{"compound": "InGa5Te4S2", "space_group": "Cm", "system": "sheet, 1 layer", "method": "MACE-MPA-0+D3(BJ) (machine-learned potential)", "cleavage energy Ecl [J m⁻²]": 0.26}
{"compound": "BaTa4O6", "space_group": "P4/mmm, No. 123", "system": "Sr_Ba, 1 in 4", "method": "GAM", "remark": "doubtful: it includes the strain energy of another functional's geometry", "substitution energy E_sub [eV]": 0.21}